Computed values

At the SevenNet-0 (machine-learned potential) level, rhombohedral MgNb2C (R3m) shows a softest optical mode frequency at q = 0 (negative if unstable) of 99.96 cm-1. At the DFT-r2SCAN level, monoclinic Fe3CoMn2 (C2/m) (ε_biax = +0.8% in the (001) plane) shows a magnetization M of 2.55 μB per atom. According to mBEEF, monoclinic CsKLaBiS4 (P2/m) has an orientationally averaged effective hole mass (harmonic average) of 1.009 mₑ. At the DFT-PBEsol level, tetragonal Mn2FeGa3 (P4/mmm) shows a near-Fermi-level density of states (DOS, window half-width ≈ 0.4 eV) of 0.691 states/eV per atom, a spin polarisation near the Fermi level of -35.57 % and a largest local magnetic moment (spin contribution) of 2.433 μB. According to vdW-DF2, cubic CrFe4Rh (F-43m) (ε_biax = +2.25% in the (001) plane) (remark: doubtful) has a near-Fermi-level density of states (DOS, window half-width ≈ 0.2 eV) of 0.875 states/eV per atom, a spin polarisation near the Fermi level of 22.10 %, a largest local magnetic moment (spin contribution) of 2.097 μB, a MAE (positive for easy axis) of -0.028 meV per atom, a K_MCA (> 0 for an easy axis) of -0.373 MJ/m³ and an orbital part of the moment on the most strongly magnetic element of 0.011 μB. According to r2SCAN-L, orthorhombic Zr3Nb3Ir2 (Pmm2) has a near-Fermi-level density of states (DOS, window half-width ≈ 0.2 eV) of 0.869 states/eV per atom. At the MACE-MPA-0 (machine-learned potential) level, Zr5B4 (R-3m) shows a GH of 53.23 GPa, a Hill Young's modulus EH of 139.1 GPa, an elastic stiffness constant C11 of 194.5 GPa, an elastic stiffness constant C12 of 89.07 GPa, an elastic stiffness constant C13 of 83.63 GPa and an elastic stiffness constant C33 of 178.6 GPa. According to r2SCAN+rVV10, orthorhombic KCNO (Pbcm) has a computed band-gap energy of 5.24 eV. At the SevenNet-l3i5 (machine-learned potential) level, rhombohedral CrBiTe2 (R-3m) shows an elastic stiffness constant C44 of 1.02 GPa, a highest Gamma-point phonon wavenumber of the calculated cell of 224.0 cm-1 and a Voigt-Reuss-Hill Poisson ratio ν_VRH of 0.433. At the GW (G0W0@PBEsol) level, triclinic C26H8Cl2F14N2O4 (P-1) shows a computed minimum direct band gap of 3.548 eV. At the SevenNet-0 (machine-learned potential) level, orthorhombic FeCo2Pt5 (Cmmm) shows a softest optical mode frequency at q = 0 (negative if unstable) of 43.92 cm-1. According to DD-r2SCANH, 2H-CuAlO2 (P6_3/mmc) (ε = +2.4% along [11-20], all other strain components zero) has a computed band-gap energy of 3.77 eV. According to DFT-HSE06, hexagonal Y3RhAgPdGa3 (P-6) has an average volume per atom of 19.9 A^3/atom. At the DFT-r2SCAN level, rhombohedral Ti3VTe6 (R-3) shows a near-Fermi-level density of states (DOS, window half-width ≈ 0.2 eV) of 0.459 states/eV per atom, a spin polarisation near the Fermi level of 66.91 % and a largest local magnetic moment (spin contribution) of 2.520 μB. According to DFT-PBEsol, rhombohedral Y3AlTe6 (R-3) has a computed minimum direct band gap of 0.998 eV. According to MS0, WCrIr6 (P4/mmm) has a near-Fermi-level density of states (DOS, window half-width ≈ 0.2 eV) of 0.515 states/eV per atom, a spin polarisation near the Fermi level of 35.50 % and a largest local magnetic moment (spin contribution) of 2.331 μB. According to DFT-PBEsol, orthorhombic BaMgF4 (Cmcm) (uniaxially strained by +1% along [010]) has a strain energy per atom of 0.083 meV per atom and a uniaxial stress (tension positive) of 0.625 GPa. At the SevenNet-l3i5 (machine-learned potential) level, monoclinic Fe3Au8 (C2/m) (keeping the Fe3Pd8 lattice) shows a GH of 39.71 GPa, a Hill Young's modulus EH of 114.4 GPa, a Voigt-Reuss-Hill Poisson ratio ν_VRH of 0.440, a polycrystalline longitudinal elastic wave velocity vl of 4.550 km s⁻¹, a S-wave velocity of the polycrystalline material of 1.486 km s⁻¹ and a Debye temperature (elastic) of 205.8 K. At the vdW-DF level, Ni6AlSe2 (I4mm) (remark: doubtful: the average over energy may be far from the value at the Fermi level itself, and can even change the other way) shows a near-Fermi-level density of states (DOS, window half-width ≈ 0.2 eV) of 0.650 states/eV per atom. According to DFT-r2SCAN, tetragonal CaCo2Si2 (I4/mmm) has an E_f of -0.56 eV atom⁻¹. According to PET-OMat-S (machine-learned potential), Zr2WTi2C5 (R3m) has an E_f of -0.69 eV atom⁻¹. At the DFT-r2SCAN level, cubic BaSrHgGe (P-43m) (remark: doubtful) shows an energy relative to the F-43m ordering of 74.07 meV per atom. According to DFT-r2SCAN, orthorhombic Ni2CuAl5 (Imm2) has a near-Fermi-level density of states (DOS, window half-width ≈ 0.2 eV) of 0.366 states/eV per atom. According to DFT-PBEsol, tetragonal Mg3Au4Al (I4/mmm) has a near-Fermi-level density of states (DOS, window half-width ≈ 0.2 eV) of 0.251 states/eV per atom, a GH of 29.58 GPa, a Hill Young's modulus EH of 80.92 GPa, an elastic stiffness constant C11 of 162.0 GPa, an elastic stiffness constant C12 of 50.08 GPa and an elastic stiffness constant C13 of 96.57 GPa.